Simulation summary

Formula, Symmetry, Case, Functional, Result
UFe2P2, I4/mmm, "Nb substituting for U, 1 in 5", PBEsol, substitution energy E_sub 0.5 eV
AgAu3Sn4Sb4, #215, -, r²SCAN, highest phonon frequency at q = 0 for the cell used in the calculation 112.5 cm⁻¹; mixing energy relative to AgSnSb and AuSnSb in the F-43m structure 0.265 meV atom⁻¹
MgCu4Bi, #216, "Pt replacing Cu (Pt(Cu)), sublattice concentration 1/16", PET-OMat-S (machine-learned potential), substitution energy E_sub -0.9 eV
Tl2ZrS3, #11, "neutral S vacancy (V(S)) (3-fold site), 24-atom simulation cell", r2SCAN+rVV10, mean radial displacement of the defect's first coordination shell (positive outward) 0.159 angstrom; greatest distance moved by any host atom 0.300 angstrom